Calculated properties

| Compound | expt. | Theory | Remark | Result |
|---|---|---|---|---|
| CaSnO3/PbTiO3 interface, pseudomorphic on Sr0.5Pb0.5Sn0.5Ti0.5O3(001) | - | a dielectric-dependent hybrid + spin-orbit coupling | this method failed a lab check: barrier for electrons | conduction band offset of PbTiO3 with respect to CaSnO3 -0.588 eV |
| CdSe/ZnTe interface, pseudomorphic on InP(110) | the interface of ZnTe with CdSe: conduction band offset = 1.35 eV (ZnTe's edge is the higher, film), valence band offset = 0.64 eV (in size) | HSE06 + spin-orbit coupling | - | conduction band offset of ZnTe with respect to CdSe 1.53 eV; valence band offset of CdSe with respect to ZnTe -0.852 eV; calculated Eg(CdSe) 1.30 eV; calculated Eg(ZnTe) 1.97 eV |